Computed values

## Au1 Pb3 (I$\bar{4}$2m)
r2SCAN+rVV10 results
ρ: 12.66 g cm⁻³
formation energy ΔE$_{cp}$ relative to the most competing phases: -2 meV atom⁻¹
cohesive energy: 3.34 eV atom⁻¹
density of states at the Fermi energy: 0.44 per eV per atom
observed: density 12.8 g/cm³ (tetragonal)

## Rb3Ga2As2 (R-3m)
r2SCAN, for the best-conducting or the mean polarisation results
remark: above a zero of ε1 at 1.15 eV that is too damped to count
lowest plasmon energy for the most conductive or the average polarisation: 8.88 eV

## Al1 O6 Te1 Y1 (P$\bar{3}$1c)
r²SCAN results
maximum directional lattice thermal conductivity at 300 K from the Boltzmann transport equation with r2SCAN: 12.59 W/m·K

## Er1 Na1 O6 Ti2 (Pmn2$_{1}$)
r2SCAN+rVV10 results
largest squared coupling factor of the longitudinal thickness mode: 15.4 %
highest longitudinal piezoelectric charge constant: 37.5 pC/N
maximum longitudinal piezoelectric stress coefficient: 5.42 C/m²
largest thin-film transverse piezoelectric coefficient e31,f: 5.73 C/m²
largest g$_{33}$ over all crystal orientations: 44.4 mV m/N
(e$_{31}$,f²/ε)_max: 42.4 GPa